Compound, Space group, Method, Result
rhodium boride (RhB), No. 194, r2SCAN, DOS near E_F (about ±0.2 eV) 0.125 states/eV per atom
Ba2TiSnO6, P4/mmm, GW (G₀W₀@PBE), calculated E_g^dir 3.542 eV